Calculated properties

alpha-quartz silica [P3221], defect pair of an oxygen monovacancy and a fluorine dopant on an oxygen site, charge +1, atom: F with 2 Si at 1.73 to 1.83 Å, part of the defect by HSE06 ΔSCF on r2SCAN geometries (remark: such values missed their lab check, which had only other elements) => F 1s XPS chemical shift vs. F on the O site (q = +1) -0.68 eV
hydroxylated monoclinic HfO2 (-111) facet with 2.3 terminal OH and 2.3 μ-OH groups per nm², F atom (bonded to C; one of 6 alike) of intact adsorbed octafluorocyclobutane, coverage 0.76 per nm² by PBEsol ΔSCF on r2SCAN+rVV10 geometries (remark: not checked against measurements) => F 1s BE shift (reference: F attached to C in C4F8 vapor) -0.48 eV
non-crystalline Al2O3 carrying 7.2 OH per nm² of surface, F atom (in CHF2; bonded to C; one of 2 alike) of reacted CF2 (turned into CH2F2O (with H2O from the slab, with no bond to the surface)), coverage 0.90 per nm² by r2SCAN ΔSCF on r2SCAN+rVV10 geometries (remark: not checked against measurements; one small patch, and a learned potential made the glass; the surface is metastable, as it has a lower form; other products may be lower) => F 1s BE shift (reference: F attached to C in CF2 vapor) -2.03 eV, F 1s initial-state shift vs. C-bound F in CF2(g) -0.94 eV, F 1s final-state shift (screening part only) vs. C-bonded F in CF2(g) -1.09 eV